Calculated properties

Task: estimate the RPA@r²SCAN result for trigonal GaBP2 (P3m1).
Answer: formation energy -0.25 eV/atom

Task: estimate the PBEsol result for rhombohedral Sn2ZnFeO6 (R3).
Answer: formation energy -1.44 eV/atom

Task: estimate the r²SCAN+rVV10 result for tetragonal Pd3Rh2 (I4/mmm) (remark: doubtful: it includes the strain energy of another functional's geometry).
Answer: formation energy 0.10 eV/atom

Q: What does HSE06 give for YScF6 (Fm-3m)?
A: The formation energy is -4.28 eV/atom.